We ran DFT (LDA) on the (11-20) surface of In3PAs2 [P3m1] (6.5 Å film) (remark: doubtful: it includes the strain energy of another functional's geometry) and found that its surface energy is 0.71 J/m2.

When an ultrathin sheet of TaSSe [P6_3mc] (4 layers thick) is calculated with PBE+D3(BJ), the cleavage energy is 0.61 J/m2.

When the Al2LiNaO4 (010) surface [C2/m] (7.1 Å thick layer) is calculated with DFT-PBEsol, the surface energy is 1.84 J/m2.

We ran DFT-HSE06 on the SnRbCsF6 (11-20) surface [P3m1] (6.2 Å thick layer) and found that its ionization energy is 9.49 eV.

We ran r2SCAN+SOC on the In2BPSb2 (11-20) surface [P3m1] (4.2 Å thick layer) (remark: doubtful: it includes the strain energy of another functional's geometry) and found that its surface energy is 0.33 J/m2.

We ran rVV10 on a neutral Sn vacancy (site 5 of 5) in Sn5C4Ge [Cm] (30-atom cell, from the pure elements) and found that its defect formation energy is 4.37 eV.

When a neutral Zr antisite on the Hf site in ZrHf2C3 [P-3m1] (24-atom simulation cell, with respect to the elemental phases) is calculated with MACE-MPA-0 (machine-learned potential), the defect formation energy is 0.32 eV.

We ran RPBE on a sheet of Al4P3N and found that its electron affinity is 3.91 eV.

We ran DFT (LDA) on the (0001) surface of rhombohedral Sb [R-3m] (11.1 Å film) (remark: doubtful: it includes the strain energy of another functional's geometry) and found that its surface energy is 0.36 J/m2.

We ran DFT-PBE on a Sb dopant on a Te site in HgZnSTe [R3m] (1/7 substitution) and found that its calculated gap between filled and empty levels is 0.000 eV.

When a sheet of γ-InSe [R3m] (1 layer) is calculated with PBE+D3(BJ), the cleavage energy is 0.31 J/m2.

We ran DFT-PBEsol on the (100) surface of AgCu2Sn [Pmmn] (4.4 Å film) (remark: doubtful) and found that its density of states within about 0.2 eV of the Fermi level is 0.449 states/eV per atom.